DFT results

| crystal | symmetry | case | functional | remark | ΔV/V (per-atom volumes) [%] |
|---|---|---|---|---|---|
| Ge | P-3m1 | Ta substituting for Ge, 1 in 36 | DFT (r2SCAN) | doubtful: the cell may not be fully relaxed | 1.627 |
| PbTe3 | P4/nmm | P substituting for Te (next to 6 Te), 1 in 24 | DFT (r2SCAN) | - | -0.687 |
| CoMn2Ge | F-43m | ruthenium dopant on a cobalt site, substituted fraction x = 1/8 | DFT (r2SCAN) | doubtful: the cells may be in different spin or electronic states, so their differences needn't come from the stated change | -1.329 |
| ordered GeS0.25Se0.75 | Pm | gallium dopant on a germanium site (site 3 of 4), 25% Ga doping | r2SCAN+rVV10 | doubtful: the cells may differ in a second way, such as a distortion that only some of them made, so their differences needn't come from the stated change | -1.780 |
| Ir3Fe | Pm-3m | molybdenum dopant on an iron site, 25% Mo doping | DFT (PBEsol) | doubtful | 4.430 |
| calcium monoaluminate | P2_1/m | germanium dopant on an oxygen site (site 2 of 4), substituted fraction x = 1/32 | hybrid DFT (HSE06) | - | 5.211 |